formula  theory  remark  d(Ta–N) at the transition state for the bond being cleaved [angstrom]  net Bader charge of the adsorbate at the transition state [e]  zero-point energy correction to the forward activation energy [eV]
the reaction TaCp2N* → TaCp2* + N* on N-terminated ε-TaN(10-11)  rev-vdW-DF2  the saddle has no imaginary mode on a rigid slab; the barrier may be far too high, as the path may not begin at the reactant's lowest pose  2.25  -1.48  0.01